Computed values

r2SCAN run on TaMoCN (space group P3m1) finished: shear modulus = 243 GPa, tensile modulus = 594 GPa
r2SCAN run on NbAu4 (space group No. 139) finished: shear modulus = 30 GPa, tensile modulus = 84 GPa
r2SCAN run on Ac2Sn2O7 (space group No. 227) finished: shear modulus = 77 GPa, tensile modulus = 199 GPa
r2SCAN run on Cs7GaAs2 (space group No. 71) finished: shear modulus = 1 GPa, tensile modulus = 4 GPa
r2SCAN run on MgTi3N4 (space group Cmmm) finished: shear modulus = 199 GPa, tensile modulus = 477 GPa
r2SCAN+rVV10 run on Cd2SbAs (space group No. 14) finished: shear modulus = 22 GPa, tensile modulus = 59 GPa
r2SCAN run on MgSn3Sb3As (space group No. 99) finished: shear modulus = 19 GPa, tensile modulus = 49 GPa
r2SCAN+U run on SmCu3Al4O12 (space group No. 204) finished: shear modulus = 152 GPa, tensile modulus = 373 GPa
r2SCAN run on half-Heusler TiCoAs finished: shear modulus = 100 GPa, tensile modulus = 253 GPa
r2SCAN run on PtSnSe (space group No. 29) finished: shear modulus = 62 GPa, tensile modulus = 157 GPa
r2SCAN run on PbBi6O12 (space group P-1) finished: shear modulus = 28 GPa, tensile modulus = 74 GPa
r2SCAN run on Mo3Al2Ge4 (space group C222) finished: shear modulus = 124 GPa, tensile modulus = 301 GPa